| Formula | System | Method | Remark | Result |
|---|---|---|---|---|
| bare RuO2(110) | ordered monolayer of the phosphonic acid C4H11O3P (R-PO(OH)2 → RPO3H* + H*, R = butyl, H* on a surface anion) | r2SCAN+rVV10 on rev-vdW-DF2 geometries | not checked against measurements; r2SCAN+rVV10's magnetism here may be an artefact; a small difference, which magnifies errors; at one density or more, not every molecule is bonded to the surface; at one density or more, a proton has passed between the heads, so the equation gives their average form; at one density or more, without spin, though the layer may be magnetic | grafting energy per additional molecule between grafting densities of 3.40 and 5.10 nm⁻² (negative = favourable) -1.5 eV |
| unmodified GaN (101̄0) surface | ordered monolayer of the phosphonic acid C6H6F9O3P (R-PO(OH)2 → RPO3H* + H*, R = 1H,1H,2H,2H-perfluorohexyl, H* on a surface anion) | optB88-vdW on rev-vdW-DF2 geometries | not checked against measurements; a small difference, which magnifies errors; at one density or more, protons moved, so the layer isn't quite the equation's product | grafting energy per additional molecule between grafting densities of 2.03 and 2.43 nm⁻² (negative = favourable) -5.4 eV; grafting energy per additional molecule between grafting densities of 2.43 and 3.04 nm⁻² (negative = favourable) -6.4 eV |
| (111) face of bare platinum | ordered monolayer of the phosphonic acid C2H7O3P (R-PO(OH)2 → RPO3H* + ½ H2, R = ethyl) | r2SCAN+rVV10 on rev-vdW-DF2 geometries | not checked against measurements; a small difference, which magnifies errors | grafting energy per additional molecule between grafting densities of 3.75 and 4.28 nm⁻² (negative = favourable) -0.9 eV |
| bare β-Ga2O3(010) | ordered monolayer of the phosphonic acid C10H6F17O3P (R-PO(OH)2 → RPO3H* + H*, R = 1H,1H,2H,2H-perfluorodecyl, H* on a surface anion) | r2SCAN+rVV10 on rev-vdW-DF2 geometries | not checked against measurements; the uncoated surface has a lower, rebuilt form; a small difference, which magnifies errors; at one density or more, protons moved, so the layer isn't quite the equation's product; at one density or more, includes a rearrangement of the surface | grafting energy per additional molecule between grafting densities of 1.46 and 2.91 nm⁻² (negative = favourable) -4.6 eV |